Calculated properties

Crystal; Space group; System; Method; Remark; Result
TiN(111), with a full layer of NH in the places of the next N; -; "surface N atom (bonded to 3 Ti, and to Al of the adsorbate; level with the adsorbate-free surface's top heavy atom) beside the adsorbed product of the step N-H* + AlMe2(OiPr) → N-AlMe(OiPr)* + CH4, coverage 1.08 per nm²"; r²SCAN on r²SCAN+rVV10 geometries; "an idealized termination; the product may have lower forms"; "ground-state partial charge on N from Bader analysis -1.73 e; q_Bader(N) with the core hole (hole charge included) -1.46 e"
amorphous oxide with a metal composition of In:Ga:Zn = 3:2:1; -; "O atom (neighbours Ga at 1.88 Å (which has 4 O), Ga at 1.95 Å (5 O), In at 2.18 Å (6 O), Zn at 2.22 Å (5 O); 3.56 Å from the defect) at interstitial H (charge -1; as H on metal; nearest metals Ga at 1.6 Å, Zn at 1.8 Å, Ga at 2.9 Å, Ga at 3.2 Å and In at 3.4 Å)"; HSE06 ΔSCF on r²SCAN geometries; "not checked against measurements; a learned potential made the glass; usually not the lowest form at this charge; without the cell's charged background, about 0.2 eV higher per unit of positive charge"; O 1s XPS binding energy shift vs. the mean over O atoms in the defect-free film 0.25 eV
a-Al2O3-coated a-InGaZn4O7; -; "O atom (bonded to 3 Zn at 1.97 to 2.10 Å and 1 In at 2.10 Å; 2.9 Å from the defect's centre; 2.9 Å into the amorphous InGaZn4O7 from the interface) at an O vacancy with added N (charge -1; 2.1 Å into the amorphous InGaZn4O7 from the interface) in a stack"; HSE06 ΔSCF; "atoms' shifts narrowly missed their lab check; one small model of the interface"; O 1s core-electron binding energy shift (ΔCEBE), zeroed at the interior average of the amorphous InGaZn4O7 film without the defect -1.15 eV
hydroxylated monoclinic ZrO2(-111), with 4.5 bridging OH per nm²; -; "surface O atom (bonded to H and Zr; accepting an H bond from O; 0.8 Å above the adsorbate-free surface's top heavy atom) beside intact adsorbed BuOH, coverage 0.75 per nm²"; PBEsol ΔSCF on r²SCAN+rVV10 geometries; "its lab check passed, but had no case like this; a bond of the surface opens"; "O 1s binding energy (referenced to the vacuum level of the adsorbate-free surface, calibrated to one measured line) 535.95 eV; O 1s core-level shift with respect to the substrate line 1.12 eV"
amorphous indium-gallium oxide (1:2 In:Ga); -; "O atom (bonded to 2 In and 1 Ga; 3.18 Å from the defect) at an O vacancy holding one H (charge +1; as H on metal; the missing O was bonded to 1 In and 2 Ga; nearest metals Ga at 1.7 Å, In at 2.2 Å, Ga at 2.4 Å, In at 3.2 Å and Ga at 3.6 Å)"; r2SCAN; "such values missed their lab check; a learned potential made the glass"; "nuclear quadrupole coupling constant C_Q of ¹⁷O 5.27 MHz; electric-field-gradient (EFG) asymmetry η 0.28"
P diffusion along the (11-23)[1-100] symmetric tilt grain boundary in hcp Ru; -; -; r2SCAN; this method missed its lab check; "energy of substitutional P above the most favourable P configuration there 0.00 eV; energy of the P–vacancy complex on Ru sites above the most stable P configuration there 1.01 eV; P interstitial(cy) energy relative to the P ground-state configuration there 0.10 eV"
the reaction CHCHCC(O)CH2CH2CC* → CCHCC(O)CH2CH2CC* + H* on Ir(100); -; -; r²SCAN+rVV10//rev-vdW-DF2; the same calculation in rev-vdW-DF2 missed its lab check; forward barrier E_a,fwd, referenced to the adsorbed reactant 1.36 eV
rhombohedral yttrium oxyfluoride; R-3m; Re-on-Y substitution; HSE06; -; "zero-phonon line energy E_ZPL for capture of a hole by the defect with charge +1 3.79 eV; relaxation energy for hole capture in charge state +1 1.75 eV; mean phonon energy E_ph for capture of a hole by the +1 charge state 64 meV; Huang–Rhys factor (lower bound) for hole capture in the +1 charge state 27.4; classical activation barrier to radiationless hole capture at a centre of charge +1 0.60 eV; peak emission energy E_em for hole capture at charge +1 (if radiative) 2.04 eV"
anatase TiO2:Al,V (1 Al and 1 V at Ti sites, 16-formula-unit cell); -; most stable configuration found, fully relaxed, Pm symmetry, ideal anatase axes, a ≤ b; PBEsol; "not checked against measurements; includes local shifts around the defects"; "mean Ti polar displacement ⟨u_a⟩ 0.000 angstrom; mean polar off-centring of titanium along the b axis 0.006 angstrom; avg. Ti polar shift ∥ c 0.000 angstrom"
bare Pt(111); -; "surface Pt atom (bonded to 9 Pt, and to Co of the adsorbate; level with the adsorbate-free surface's top heavy atom) beside the adsorbed product of the step CoCp(CO)2 → Co(C5H5)(CO)* + CO*, coverage 0.94 per nm²"; PBEsol ΔSCF on r²SCAN+rVV10 geometries; "its lab check passed, but had no case like this; not fully relaxed in its magnetic state; the product may have lower forms"; "Pt 4f7/2 core-level binding energy (CLBE, Fermi-level reference, aligned to one measured peak) 71.06 eV; Pt 4f7/2 core-level shift with respect to the substrate line 0.00 eV"
Si–Si oxidation by HO2⁻(aq) in silicon modeled as the Si(SiH3)(OH)2-SiH3 cluster; -; multistep oxidation in 1 M etchant with 4 extra explicit solvent waters; B3LYP-D4/C-PCM; this method missed its lab check; free energy difference at 25 °C between the two points that fix the ωB97M-V barrier (upper minus lower) 48.7 kJ/mol
hafnium silicate (HfSiO4); I4_1/amd; vacant Hf site adjacent to a Ti-on-Hf substitution, charge -1, spin 1/2, about C1 symmetry, nucleus: Hf with 8 O at 1.97 to 2.36 Å, 2.36 Å from the atom with the most spin; DD-PBE0 on HSE06 geometries; this charge is never the stable one; N↑ − N↓ in the atom's Voronoi cell -0.008 electrons
amorphous WO3; -; one Ar atom, at one cell's bottleneck, centred 3.4 Å from the nearest atom of the undisturbed glass, closest contact Ar to O 3.40 Å, at the transition state; r²SCAN+rVV10; "a learned potential made the glass; its cells are open ones, with large voids; one of the path's saddles is unconfirmed, so the barrier may be too low"; "Bader effective charge of argon 0.00 e; maximum atomic displacement of the glass 0.07 angstrom; glass-network distortion energy ΔE_dist 0.00 eV"
V_O with added F near the a-SiO2/a-InGaZnO4 interface; -; 2.2 Å from interface 1 on the amorphous InGaZnO4 side; r2SCAN; "one site in one model; a lower structure may be missing; not checked against measurements"; E_b (positive if bound) vs. interstitial F 5.1 Å into amorphous InGaZnO4, E_F at the valence band maximum of amorphous InGaZnO4 2.16 eV
La2O3(0001) (hexagonal), starting from the bare surface, with 0.8 O per square nanometre exchanged for 2 Br apiece; -; simulation cell with a 1.20 nm² cross-section parallel to the surface; r²SCAN+rVV10; -; "Q_Bader (mean, before modification) of surface La that ends up bonded to 1 added Br 2.09 e; mean Bader charge of surface La bonded to 1 added Br, after modification 2.07 e; average initial length of the La–O back bonds left unbroken by the modification, for surface La atoms that bond to 1 added Br 2.551 angstrom; post-modification average La–O back-bond distance (unbroken bonds) at surface La sites with 1 added Br 2.524 angstrom"
monolayer H-MoTe2 on a polar monolayer of α-In2Se3; -; 2×2 on √3×√3 cells, rotated by 30°, the polar layer strained to fit, as the polar layer's dipole switches from away from H-MoTe2 to toward it; rev-vdW-DF2; "not checked against measurements; rough, as the gap is nearly or fully closed"; variation of the out-of-plane electrostatic potential step Δφ (upper vacuum minus lower vacuum) 1.871 V
amorphous In-Ga-Zn oxide (In:Ga:Zn = 1:2:1); -; "O atom (bonded to 2 Ga and 2 Zn; 2.86 Å from the defect) at an O vacancy holding one H (charge -1; as H on metal; the missing O was bonded to 1 In and 2 Ga; nearest metals Ga at 1.9 Å, In at 2.0 Å, Ga at 2.5 Å, Zn at 2.7 Å and In at 3.1 Å)"; r2SCAN; "not checked against measurements; a learned potential made the glass; metals trap two of the electrons, and in HSE06 such forms are almost never as stable as charge +1; includes a lasting rearrangement of the glass; without the cell's charged background, about 0.2 eV higher per unit of positive charge; with the core hole its sign may differ"; "initial-state O 1s core-level binding energy shift relative to the O average in the defect-free film -0.10 eV; initial-state contribution to the O 1s binding energy shift, referenced to the same atom with no defect present -0.05 eV"
hydroxylated α-cristobalite SiO2(101) (single silanols, 4.9 OH/nm²); -; "reaction O-WF5* + H2S → O-WF4(SH)* + HF (co-reactant's ligand exchange; following O-H* + WF6 → O-WF5* + HF; the grafted W is bonded to one O of the surface), calculated in a cell of 1.63 square nanometers"; r²SCAN+rVV10; -; "d(W–S) of the new bond in the product 2.38 angstrom; d(H–O) of the new bond in the product 0.97 angstrom"
surface reaction Mo(CH2CHCHCH2)3_ads → Mo(CH2CHCHCH2)2(CH2CHCCH2)_ads + H_ads on Mo(110) with 11.4 × 10¹⁴ cm⁻² of preadsorbed H; -; 1.75 nm² of surface per periodic cell; harmonic transition-state theory on RPBE//rev-vdW-DF2; "may be too fast, as any rise to the separated fragments isn't counted; the reactant is unbound in this method, so this means little"; "log10(k_1/s⁻¹), forward step, T = 200 °C 7.7; log10(k_1/s⁻¹), forward step, T = 300 °C 8.7; log10(k_1/s⁻¹), forward step, T = 400 °C 9.4"
a free-standing (112) film of 8 cation layers cut from tetragonal (P42/nmc) HfO2; -; indexed on a 3.6 × 3.6 × 5.2 Å cell, with 3 HCl taken up on each face per 36 Å² cell; one-shot HSE06 on r²SCAN+rVV10 orbitals and geometries; "not checked against measurements; it may have no barrier to the lower form; sensitive to the arrangement of H; only metastable; the k-mesh can miss a band edge"; "bulk-based electron affinity of the surface with the higher vacuum level 3.35 eV; E_ea relative to the bulk conduction-band edge (face with the lower vacuum energy) 3.20 eV"
rutile titanium dioxide; P4_2/mnm; Ru-on-Ti substitution, charge 0, spin 1, about D2h symmetry, nucleus: O with 3 Ti at 1.95 to 1.98 Å, 4.08 Å from the atom with the most spin, mean of 8 alike; HSE06; -; "oxygen-17 hyperfine interaction tensor eigenvalue closest to zero 0.04 MHz; ¹⁷O principal hyperfine coupling constant (middle by magnitude) 0.06 MHz; largest-magnitude principal value of the ¹⁷O hyperfine tensor -0.86 MHz; core correction A_1c to the ¹⁷O Fermi-contact hyperfine coupling 0.14 MHz"
wurtzite aluminum nitride; P6_3mc; Be-on-Al substitution adjacent to a B-on-Al substitution, defect charge of -1; r2SCAN; -; "Q_N (Bader, single atom at r = 1.0 Å from the defect centre) -2.32 e; mean Bader charge per atom for 2 N atoms lying 2.3 Å from the defect center -2.33 e; mean Bader charge per atom for 2 N atoms lying 2.4 Å from the defect center -2.40 e; Q_Al (Bader, single atom at r = 2.5 Å from the defect centre) 2.39 e; mean Bader charge per atom for 3 Al atoms lying 2.6 Å from the defect center 2.39 e; Q_N (Bader, single atom at r = 3.1 Å from the defect centre) -2.31 e"
amorphous-phase LaAlO3; -; one Ar atom, at one cell's bottleneck, in a ring of 3 Al, 2 La and 5 O atoms, centred 1.95 Å from the nearest atom of the undisturbed glass, closest contact Ar to O 2.56 Å, at the transition state; r²SCAN+rVV10; "a learned potential made the glass; bonds of the glass change"; "Bader effective charge of argon -0.04 e; maximum atomic displacement of the glass 1.74 angstrom; glass-network distortion energy ΔE_dist 1.59 eV; residual E_strain (gas removed) 0.46 eV"
SiO2 on Si(001) under 1.5% biaxial tension; -; "Si atom (bonded to 1 H at 1.60 Å and 3 Si at 2.35 to 2.36 Å; bonded to the added H; 8.5 Å into the Si from the other interface) at interstitial H (charge +1; 8.2 Å into the Si from the interface) in a stack"; HSE06 ΔSCF; "atoms' shifts narrowly missed their lab check; one small model of the interface; the frozen core made Si's shifts 12% too large in test molecules"; Si 2p binding energy minus its mean over interior atoms of the silicon without the defect 1.11 eV